Calculated properties

Formula, System, Method, Remark, Result
"BuSH adsorbed on W(110), with half a layer of O in threefold hollows (2×1)", "adsorbed as the whole molecule, 0.88 per square nanometre", vdW-DF2, "not checked against measurements; at best metastable, as a reacted form is lower in r2SCAN+rVV10", adsorption energy E_ads (negative = exothermic) -0.80 eV
"CF2 adsorbed on chlorinated monoclinic HfO2(-111), with 2.3 terminal Cl and 6.9 bridging Cl per nm²", "coverage 0.76 per nm², intact", r2SCAN+rVV10, "not checked against measurements; at best metastable, as a reacted form is lower in r2SCAN+rVV10", adsorption energy E_ads (negative = exothermic) -0.45 eV
AlFI2* on Al/Rh-terminated RhAl(110), -, optB88-vdW//rev-vdW-DF2, "the same calculation in rev-vdW-DF2 missed its lab check; a bond is so stretched that an adsorbate may be little more than its pieces; some starts fell apart, so it may be short-lived", "E_ads (negative if bound) -3.00 eV; formation energy (reference phases: Al(s), HF(g), HI(g), H2(g)) -6.31 eV"
pyrrole adsorbed on α-quartz SiO2(0001) with 9.7 geminal silanols per nm², "adsorbed as the whole molecule, 0.70 per square nanometre", ωB97M-V//r2SCAN+rVV10, the same calculation in r2SCAN+rVV10 missed its lab check, adsorption energy E_ads (negative = exothermic) -0.48 eV
"SiMe3Cl adsorbed on GaN(0001), with NH2 on three in four of the top Ga atoms and NH3 on the rest", "adsorbed as the whole molecule, 0.95 per square nanometre", rev-vdW-DF2//r2SCAN+rVV10, not checked against measurements; the slab has an unscreened polarization field, adsorption energy E_ads (negative = exothermic) -0.38 eV
"H2Se adsorbed on TiN(111), with a full layer of NH in the places of the next N", "coverage 1.08 per nm², intact", vdW-DF2, not checked against measurements; an idealized termination, adsorption energy E_ads (negative = exothermic) -0.22 eV
"N2 adsorbed on bare Si(100), with buckled dimers (p(2×2))", "coverage 0.85 per nm², intact", RPBE-D3//r2SCAN+rVV10, the same calculation in r2SCAN+rVV10 missed its lab check, adsorption energy E_ads (negative = exothermic) -0.05 eV
SiH3(NEt2) adsorbed on bare NiAl(110), "coverage 1.08 per nm², intact", r2SCAN+rVV10, this method missed its lab check, adsorption energy E_ads (negative = exothermic) -2.01 eV
GaMe3 adsorbed on amorphous InGaZnO4 with 6.9 OH per nm², "coverage 0.86 per nm², intact", r2SCAN+rVV10, "not checked against measurements; one small patch, and a learned potential made the glass; the surface is metastable, as it has a lower form; at best metastable, as a reacted form is lower in r2SCAN+rVV10", adsorption energy E_ads (negative = exothermic) -1.31 eV
SiH2Cl2 adsorbed on the clean InP(110) surface, "adsorbed as the whole molecule, 0.68 per square nanometre", rev-vdW-DF2//r2SCAN+rVV10, "the same calculation in r2SCAN+rVV10 missed its lab check; at best metastable, as a reacted form is lower in r2SCAN+rVV10", adsorption energy E_ads (negative = exothermic) -0.62 eV
Si(nPr)(OMe)3 adsorbed on bare α-MoO3(010), "adsorbed as the whole molecule, 0.77 per square nanometre", rev-vdW-DF2//r2SCAN+rVV10, "not checked against measurements; at best metastable, as a reacted form is lower in r2SCAN+rVV10", adsorption energy E_ads (negative = exothermic) -0.43 eV
"Hf(NEtMe)4 adsorbed on Si0.5Ge0.5(100)-(2×1), with one Cl on each dimer atom", "adsorbed as the whole molecule, 0.41 per square nanometre", rev-vdW-DF2//r2SCAN+rVV10, "not checked against measurements; the gap nearly closes, so it's sensitive to the cell and method; one random arrangement of the alloy", adsorption energy E_ads (negative = exothermic) -0.61 eV